Sr/Ta co-doped tetragonal ZrO₂ (P42/nmc) with 3.12% Sr and 6.25% Ta on the cation sites, zero stress, one Zr₂₉Ta₂SrO₆₄ special quasirandom structure (SQS)
functional: r2SCAN+rVV10
cell volume per cation: 33.80 Å^3

planar-constrained hexagonal h-Al₀.₇₅Sc₀.₂₅N with 8.33% of the cations replaced by B, on a wurtzite-phase (0001) template at -2% epitaxial strain, single quasirandom Al₃₂Sc₁₂B₄N₄₈ supercell
functional: r2SCAN+rVV10
cell volume per cation: 20.04 Å^3
lattice parameter ratio c/a: 1.492
σ_∥ (mean in-plane stress, tensile positive): -26.7 GPa

wurtzite GaN with Lu on 4.17% of the cation sites, stress-free, one quasi-random Ga46Lu2N48 cell, lowest unconstrained path found for polarization reversal in 48 formula units
functional: r2SCAN+rVV10
saddle-point volume per cation site: 23.57 Å^3
c/a ratio at the transition state: 1.644
calculated bandgap energy (at the transition state): 2.18 eV

Sb-doped polar orthorhombic Hf₀.₅Zr₀.₅O₂ (Pca2₁) with Sb on 18.8% of cation sites and charge-compensating vacancies on 4.69% of O sites, stress-free, single Hf₁₃Zr₁₃Sb₆O₆₁ special quasirandom structure, collective polarization reversal through the Pbcm intermediate with oxygen crossing the cation planes
functional: r2SCAN+rVV10
saddle-point volume per cation site: 33.79 Å^3
calculated bandgap energy (at the transition state): 2.03 eV

rock salt Al0.67Sc0.33N with Mg on 6.25% of the cation sites and compensating vacancies on 2.08% of the N sites, stress-free, one quasi-random Al29Sc16Mg3N47 cell
functional: r2SCAN+rVV10
cell volume per cation: 18.98 Å^3

Sr-doped polar orthorhombic ZrO₂ (Pca2₁) with Sr on 3.12% of cation sites and charge-compensating vacancies on 1.56% of O sites, (001) thin film, in-plane biaxial strain -3%, one Zr₃₁SrO₆₃ quasirandom supercell, homogeneous ferroelectric switching along the Pbcm path in which O²⁻ penetrates the cation planes
functional: r2SCAN+rVV10
saddle-point volume per cation site: 32.75 Å^3
calculated bandgap energy (at the transition state): 3.70 eV

wurtzite-structure AlN containing 25 at.% calcium and 25 at.% titanium relative to total cations, zero stress, one Al₂₄Ca₁₂Ti₁₂N₄₈ special quasirandom structure (SQS)
functional: r2SCAN+rVV10
cell volume per cation: 24.63 Å^3
lattice parameter ratio c/a: 1.535
average internal structural parameter u: 0.3945

polar orthorhombic HfO₂ (space group Pca2_1) with 3.12% of the cations replaced by Sc and 3.12% by Nb, at zero stress, one Hf₃₀ScNbO₆₄ SQS realization, spatially uniform switching, roles of polar and spacer layers exchanged
functional: r2SCAN+rVV10
remark: another path to the same state is lower
saddle-point volume per cation site: 35.10 Å^3
calculated bandgap energy (at the transition state): 4.06 eV